First-principles data

At the GGA-PBE level, AlB2-type LuSi2 (11-20) (10.2 Å thick) shows a density of states within about 0.2 eV of the Fermi level of 0.340 states/eV per atom.
At the DFT-LDA level, a zirconium-on-hafnium substitution in Hf1 Mo1 N2 (P-6m2, hexagonal) (25% Zr doping) shows a density of states within about 0.4 eV of the Fermi level of 0.299 states/eV per atom.
At the PET-MAD-S 1.6 (machine-learned potential) level, InBP2 (R3m) shows a volume of 18.2 Å³ per atom.
According to GGA-PBEsol, Ge2 Mo1 (001) (Pnma, orthorhombic) (12.8 Å thick) has a surface energy of 2.44 J/m².
According to DFT-LDA, a sheet of VSnSe2S2 (remark: doubtful: it includes the strain energy of another functional's geometry) has an energy of mixing from VSnSe4 and VSnS4 as such sheets of -4.668 meV/atom.
According to GGA-PBEsol, the (100) surface of α-TiO (C2/m) (16.7 Å film) has a work function of 3.27 eV. In the lab, TiO (phase not stated) shows a work function of 4.7 eV (photoemission spectroscopy).
At the DFT-LDA level, Na1 O1 (P-62m, hexagonal) shows a calculated widest gap near the Fermi level of 1.587 eV and a calculated gap between filled and empty levels of 1.587 eV.
According to HSE06@PBE, a mercury-on-silver substitution in Ag1 O2 Y1 (P6_3/mmc, hexagonal) (at a (0001) biaxial strain of +1.2% (ordered structure's axes), site fraction 1/8) has a calculated widest gap near the Fermi level of 1.732 eV, a calculated gap between filled and empty levels of 0.868 eV, a net spin moment of the cell of 1 μB and a largest spin moment on one atom of 0.229 μB.
According to GGA-PBE, a boron-on-germanium substitution in ordered Ge0.5Si0.5S2 (I-4, tetragonal) (1 of 5 replaced) (remark: doubtful) has a net spin moment of the cell of 1 μB.
According to GGA-PBEsol, Al2 Li1 Na1 O4 (C2/m, monoclinic) has a mean electron effective mass of 0.44 electron masses.
According to WC, a germanium-on-gallium substitution in zincblende GaN (F-43m, cubic) (1 of 16 replaced) (remark: doubtful) has a substitution energy of 1.62 eV.
At the r2SCAN+rVV10 level, the (11-20) surface of wurtzite ZnS (P63mc) (5.8 Å film) shows an ionization potential of 6.47 eV. Experimentally, ZnS (phase not stated) has an ionisation energy of 7.5 eV.
According to revTPSS, a neutral rhodium-on-ruthenium antisite in Al2 Rh1 Ru1 (P4/mmm, tetragonal) (32-atom host supercell, chemical potentials taken from the elemental phases) (remark: doubtful: it includes the strain energy of another functional's geometry) has a formation energy of -1.05 eV.
At the WC level, an oxygen-on-carbon substitution (next to 6 Ta) in C5 Hf2 Ta3 (I4/mmm, tetragonal) (20% O doping) shows a density of states within about 0.4 eV of the Fermi level of 0.412 states/eV per atom.
According to PET-MAD-S 1.6+D3(BJ) (machine-learned potential), Au1 Ir1 Sn2 Zr2 (11-20) (R3m, rhombohedral) (9.0 Å thick) has a surface energy of 1.98 J/m².
According to HSE06+D3(BJ), Al2 Ga1 In1 P4 (11-20) (R3m, rhombohedral) (7.9 Å thick) has an electron affinity of 3.98 eV.
At the SevenNet-l3i5 (machine-learned potential) level, Cd1 Mg1 O4 Zn2 (Pm, monoclinic) shows a volume of 13.4 Å³ per atom.
According to EAM (force field), Ti4Fe3Co (Im-3m) has a transverse speed of sound in a polycrystal of 2.859 km/s and an elastic Debye temperature of 395.7 K.
According to GGA-PBE, the (100) surface of beta-Ga2O3 (C2/m) (18.2 Å film) has a surface energy of 0.47 J/m².
According to HSE06@PBE, Al1 Ga5 P6 (010) (Cm, monoclinic) (5.8 Å thick) has an ionization potential of 5.93 eV.
According to GGA-PBE, a nanosheet of Br1 Ge2 P1 (Pmn2_1, orthorhombic) (1L nanosheet) has an ionization potential of 5.37 eV.
At the rSCAN level, Al1 Sb1 (110) (17.6 Å thick) shows an electron affinity of 4.18 eV. In the lab, it shows an electron affinity of 3.65 eV (single crystal, (110) face, photoelectric threshold minus gap).
At the B3LYP level, Al1 Ga1 O6 Sc2 (Cm, monoclinic) shows a calculated band gap of 6.07 eV.
According to HSE06@PBE, CdGeP2 chalcopyrite (110) (4.0 Å thick) has a calculated band gap of 1.92 eV. Experimentally, bulk CdGeP2 (chalcopyrite, I-42d) has a band gap of 1.8 eV (298 K).
At the MACE-MPA-0 (machine-learned potential) level, Al2 Cu3 (001) (C2/m, monoclinic) (12.7 Å thick) shows a surface energy of 1.40 J/m².
At the GGA-PBE level, Al1 As1 Ga1 Sb1 (Cm, monoclinic) shows a volume of 26.7 Å³ per atom.
At the GGA-PBEsol level, ScBi3O4Se2 (Amm2) shows a density of 8.524 g/cm³, a mean distance to the nearest neighbour of 2.361 Å, a lattice constant a of 5.389 Å, a lattice constant b of 5.389 Å, a lattice constant c of 11.99 Å and a mean distance from Bi to its 4 nearest neighbours of 2.311 Å.
At the MACE-MPA-0 (machine-learned potential) level, ordered PbS0.8Se0.2 (100) (C2/m, monoclinic) (12.3 Å thick) shows a surface energy of 0.30 J/m².
According to RPBE, Mo1 Re1 S2 Te2 (110) (Imm2, orthorhombic) (15.0 Å thick) has a density of states within about 0.2 eV of the Fermi level of 0.304 states/eV per atom.
At the PET-MAD-S 1.6 (machine-learned potential) level, TiWGa6 (C2/m) shows a bulk modulus of 122 GPa.
At the PET-MAD-S 1.6+D3(BJ) (machine-learned potential) level, Rb4B4Se9S3 (P1) shows a shear modulus (Hill average) of 9.18 GPa, a Young's modulus (Hill average) of 24.03 GPa, a highest zone-centre vibration of the computed cell of 696.2 cm⁻¹, an energy of mixing from RbBSe3 and RbBS3 in the P21/c structure of 0.890 meV/atom, a Poisson's ratio (Hill average) of 0.308 and a longitudinal speed of sound in a polycrystal of 2.906 km/s.
At the GGA-PBE level, a nanosheet of Se2 Sn1 (+0.5% in-plane biaxial strain) shows an electron affinity of 5.28 eV.